{"compound": "(001)-oriented NpSb surface", "space_group": "Fm-3m, no. 225", "system": "12.2 Å slab", "method": "r2SCAN", "workfunction [eV]": 3.9}
{"compound": "(110)-oriented AlPt2Hf2Sb surface", "space_group": "I-42d, no. 122", "system": "8.8 Å slab", "method": "HLE16", "workfunction [eV]": 4.3}
{"compound": "MnNiGe", "space_group": "Pnma", "system": "(001) surface, 3.5 Å film", "method": "PBEsol", "workfunction [eV]": 4.3}
{"compound": "(001)-oriented RhSb2 surface", "space_group": "P21/c, no. 14", "system": "9.0 Å slab", "method": "HSE06", "workfunction [eV]": 4.6}